Simulation summary

formula & space group & theory & result \\
\hline
Cs$_{2}$CoNbS$_{4}$ & P$\bar{1}$ & r2SCAN+rVV10 & electron occupation of the 5p subshell per cesium atom 6.0; barycentre of the filled part of the Cs 5p band referenced to the valence band edge E$_{v}$ -8.84 eV; electron occupation of the 3d subshell per cobalt atom 7.6; barycentre of the filled part of the Co 3d band referenced to the valence band edge E$_{v}$ -2.10 eV; electron occupation of the 4d subshell per niobium atom 4.1; electron occupation of the 3p subshell per sulfur atom 4.7 \\
C$_{15}$H$_{12}$MoN$_{2}$O$_{6}$ & P$\bar{1}$ & r2SCAN+rVV10 shifted to the HSE06 gap & RI at 589 nm (vibration direction 34° from b) 1.65; refractive index at 589 nm in a direction 40° from the a axis 2.10; 589 nm refractive index for polarization 47° off the c-axis 3.01 \\
RbNiU$_{2}$S$_{4}$ & Cmcm & DFT (r2SCAN) & mean net atomic charge of Rb from Bader analysis 0.80 e; mean net atomic charge of Ni from Bader analysis 0.29 e; mean net atomic charge of U from Bader analysis 1.90 e; mean net atomic charge of S from Bader analysis -1.22 e \\
CaAgAu & C2/m & DFT (r2SCAN) & reflectance at 450 nm 63 %; reflectance at 550 nm 65 %; reflectance at 633 nm 58 %; reflectance at 650 nm 57 % \\
Y$_{2}$Pd$_{6}$B & Fm$\bar{3}$m & DFT (r2SCAN) & ε′(633 nm) 2.3; dielectric loss factor ε″ at 633 nm wavelength 20 \\
Eu$_{5}$O$_{4}$(SeO$_{3}$)$_{2}$I$_{3}$ & C2/m & DFT (r2SCAN) & magnetisation μ$_{0M}$ 0.91 T; spin polarization at the Fermi level 99 % \\
PbFeIO$_{6}$ & P312 & r2SCAN shifted to the HSE06 gap & direct absorption onset at α = 1 μm⁻¹ 3.00 eV; theoretical absorption onset energy minus bandgap 0.31 eV; direct absorption onset at α = 10 μm⁻¹ 4.23 eV; coefficient of direct absorption for 589 nm light 0.00 per μm; η$_{max}$ of an ideal 0.5 μm thick solar cell (direct transitions only) 4.2 % \\
Rb2CoNpO6 & I4/mmm & r2SCAN+U & m$_{h}$ (∥ ab) 1.5 mₑ \\